Q: What does PBE+D3(BJ) give for 1T-stannic sulfide (at 4.5 gigapascals)?
A: The relative volume change is -9.425 %.

Task: estimate the DFT-PBEsol result for AlB2-type scandium diboride [No. 191] (at 20 gigapascals).
Answer: relative volume change -8.177 %

Task: estimate the DFT-PBEsol result for cooperite (platinous sulfide) (at 12 gigapascals).
Answer: relative volume change -7.233 %

Task: estimate the DFT (r2SCAN) result for sodium antimony hexafluoride [No. 225] (at 1.5 gigapascals) (remark: doubtful).
Answer: relative volume change -4.369 %

Task: estimate the DFT-PBEsol result for wurtzite ZnO [P63mc] (at 6 GPa).
Answer: relative volume change -3.702 %

Task: estimate the DFT-PBEsol result for Al2PSb [No. 115] (at 4 gigapascals).
Answer: relative volume change -5.170 %

Q: What does DFT-PBEsol give for osmium(IV) oxide [No. 136] (at 5 gigapascals)?
A: The relative volume change is -1.572 %.

Task: estimate the DFT-PBEsol result for osmium [No. 194] (at 4.5 gigapascals).
Answer: relative volume change -1.011 %

Q: What does DFT (r2SCAN) give for NaNCO [No. 160] (at 2 gigapascals)?
A: The relative volume change is -5.988 %.

Task: estimate the DFT-PBEsol result for magnesium metasilicate ilmenite (at 3 gigapascals).
Answer: relative volume change -1.442 %

Q: What does DFT-PBEsol give for Al2AsSb [No. 115] (at 1 gigapascals)?
A: The relative volume change is -1.555 %.

Task: estimate the DFT-PBEsol result for CaMg2Sb2 [No. 164] (at 1 gigapascals).
Answer: relative volume change -2.227 %

Q: What does DFT-PBEsol give for layered lithium niobite (at 4 gigapascals)?
A: The relative volume change is -2.416 %.

Q: What does DFT (r2SCAN) give for LaAuGe [No. 186] (at 2 gigapascals)?
A: The relative volume change is -2.354 %.

Q: What does DFT-PBEsol give for ruthenium oxide [No. 136] (at 3 gigapascals)?
A: The relative volume change is -1.046 %.

Task: estimate the DFT-PBEsol result for beta-elemental tin [No. 141] (at 4 gigapascals).
Answer: relative volume change -5.930 %